Computed values

monoclinic TbSm2Cs3S6 (C2/m, No. 12)
functional: r2SCAN+rVV10 shifted to the HSE06 gap
refractive index at long wavelengths: 2.18
electronic permittivity: 4.76
refractive index at 589 nm: 2.29
birefringence at long wavelengths: 0.067
birefringence at 589 nm: 0.085
Abbe number: 14